First-principles data

Ta6RhPt5 (Immm), neutral Rh-on-Ta antisite (next to 6 Pt, 2 Rh and 4 Ta), 36-atom cell, from the pure elements; PET-OMAD-S (machine-learned potential); defect formation energy: 0.13 eV
InPt2Ba (P6_3/mmc, No. 194), Rb_Ba center, 1 in every 8 substituted; HSE06 hybrid DFT; substitution energy: 1.91 eV
LiNbO3-type zinc metatitanate, Ir_Ti center, 1 in every 8 substituted; r2SCAN meta-GGA (remark: doubtful: differences from other cells or methods may come from unequal k-meshes, smearings or other settings); largest spin moment on one atom: 0.542 μB
AlRh3 (P4/mbm, No. 127); optPBE-vdW; density of states within about 0.4 eV of the Fermi level: 0.865 states/eV per atom
AuRh3Y2 (R-3m, No. 166), Ni_Au center, 1 in every 4 substituted; MACE-MPA-0 (machine-learned potential); substitution energy: 0.15 eV
Ca3Cu7MgZn (R3m); DFT-LDA; volume: 15.6 Å³ per atom
InTlF3 (I4/mmm, No. 139), (100) slab, thickness t = 8.6 Å; r2SCAN meta-GGA; electron affinity: 2.95 eV
Ni3Sb (I4/mmm); HSE06 hybrid DFT (remark: doubtful: it includes the strain energy of another functional's geometry); energy of formation: -0.18 eV per atom [expt.: Ni3Sb (δ, Pmmn): formation enthalpy -75.3 kJ/mol]
SnInBr3 (R3c, No. 161), (11-20) slab, thickness t = 15.9 Å; PET-OMAD-S (machine-learned potential); surface energy: 0.11 J/m²
Ni5CoMn2 (P4/mmm, No. 123), neutral Vac_Mn center (next to 4 Co and 8 Ni), periodic cell with 32 atoms; r2SCAN meta-GGA; mean outward shift of the defect site's first shell of neighbours: -0.059 Å; largest shift of a host atom: 0.122 Å
PtHfGe (P-62m, No. 189), (10-10) slab, thickness t = 17.4 Å; r²SCAN+SOC; density of states within about 0.2 eV of the Fermi level: 0.479 states/eV per atom
MoGeSi (P4/nmm, No. 129); PET-OMat-S (machine-learned potential); bulk modulus: 161 GPa
CsCuF3 (P4/mbm), (100) surface, 9.7 Å film; DFT-LDA; density of states within about 0.2 eV of the Fermi level: 0.226 states/eV per atom; spin polarisation near the Fermi level: 1.35 %; largest spin moment on one atom: 0.101 μB
Cu3La2Ca (P4/mmm, No. 123); TM; density of states within about 0.2 eV of the Fermi level: 0.895 states/eV per atom
Zr2TaSe4STe (Cm); r²SCAN+D3(BJ); energy of formation: -1.28 eV per atom
CrMgRbBr6 (P312, No. 149), (11-20) slab, thickness t = 6.6 Å; r²SCAN+rVV10 (remark: doubtful: it includes the strain energy of another functional's geometry); surface energy: 0.26 J/m²
ZrLaGe (P4/nmm, No. 129), neutral Vac_Ge center, periodic cell with 24 atoms; r2SCAN meta-GGA; density of states within about 0.4 eV of the Fermi level: 1.127 states/eV per atom
Co8HfMg3 (P3m1, No. 156), neutral Hf_Co center (site 4 of 4), periodic cell with 36 atoms; DFT (PBEsol); density of states within about 0.4 eV of the Fermi level: 1.138 states/eV per atom; spin polarisation near the Fermi level: -33.69 %; net spin moment of the cell: 20.5 μB; largest spin moment on one atom: 1.272 μB
Zn4Ba3Ge2 (C2/m, No. 12), neutral B_i center, 27-atom host supercell, chemical potentials taken from the elemental phases; PET-OMAD-S (machine-learned potential); defect formation energy: 1.97 eV
CsTe (Pbam), Ba substituting for Cs, 25% Ba; TASK; net spin moment of the cell: 0.997 μB; largest spin moment on one atom: 0.275 μB
BiAuSr (F-43m, No. 216), (110) slab, thickness t = 5.0 Å; r2SCAN meta-GGA; electron affinity: 2.69 eV
Ge2SnF8 (C2/m); r²SCAN+rVV10; hole mass (harmonic mean over directions): 1.911 m_e
VTe2H (R3m, No. 160), two-dimensional (2D) nanosheet, 3-layer slab; HSE06+D3; height between the outermost atoms: 18.14 Å; mean spacing of the layers: 7.233 Å
Ga3Re (P4_2/mnm, No. 136), (100) slab, thickness t = 12.9 Å; BEEF-vdW; work function: 4.49 eV